DFT (PBEsol) predicts that CsRbK4Te2H2 in I4/mmm (-4.5% uniaxial strain along [110]) has a strain energy of 6.293 meV per atom and a uniaxial tensile stress (negative in compression) of -1.423 GPa. MS-B86bl predicts that wurtzite CdSe in P63mc (+1.5% uniaxial strain along [11-20], other dimensions held) has a strain energy of 0.956 meV per atom and a uniaxial tensile stress (negative in compression) of 1.008 GPa. MS2 predicts that Ge2Si in I41/amd (-1% biaxial strain in the (110) plane) has a strain energy of 2.172 meV per atom and an avg. in-plane stress (+ = tension) of -1.618 GPa. DFT (r2SCAN) gives wurtzite zinc(II) sulfide in #186 (+4.5% shear, axes [1-100] and [0001]) a strain energy of 3.658 meV per atom and a stress in shear of 1.327 GPa. PET-MAD-S 1.6 (machine-learned potential) predicts that Ag2GeS2Te in #36 (+1.5% shear, axes [010] and [001]) has a strain energy of 0.267 meV per atom and a stress in shear of 0.193 GPa. DFT (PBEsol) gives Ba2CaWO6 in C2/m (+2% uniaxial strain along [001]) a strain energy of 2.892 meV per atom and a uniaxial tensile stress (negative in compression) of 3.188 GPa. DFT (r2SCAN) gives ZrAl3-type Pd3In (-1% isotropic strain within the (100) plane) a strain energy of 2.039 meV per atom and an avg. in-plane stress (+ = tension) of -2.073 GPa. DFT (r2SCAN) predicts that YAlN2 in #156 (-0.5% isotropic strain within the (10-10) plane) has a strain energy of 0.567 meV per atom and an avg. in-plane stress (+ = tension) of -1.113 GPa. DFT (PBEsol) predicts that wolframite-type indium orthotantalate (-1% isotropic strain within the (001) plane) has a strain energy of 2.213 meV per atom and an avg. in-plane stress (+ = tension) of -2.968 GPa. OFR2 predicts that ordered Cd0.5Zn0.5Te in #26 (+1.5% shear, axes [100] and [001]) has a strain energy of 0.307 meV per atom and a stress in shear of 0.214 GPa. PET-OMat-S (machine-learned potential) predicts that chalcopyrite-type CuPN2 (uniaxially strained by +0.8% along [001]) has a strain energy of 0.364 meV per atom and a uniaxial tensile stress (negative in compression) of 1.507 GPa. SCAN gives AlNbO4 in Cmmm (+3% uniaxial strain along [100], other dimensions held) a strain energy of 16.16 meV per atom and a uniaxial tensile stress (negative in compression) of 17.08 GPa.